Calculated properties

[r²SCAN+rVV10] F/Si(100)-(2×1) (1 ML, one F per dimer atom), surface F atom (bonded to Si, and to Hf of the adsorbate; level with the adsorbate-free surface's top heavy atom) beside intact adsorbed HfCl4, at a coverage of 0.85/nm² (remark: at best metastable, as a reacted form is lower): F–Si bond length = 1.64 Å, fluorine–hafnium bond distance to the adsorbate = 2.49 Å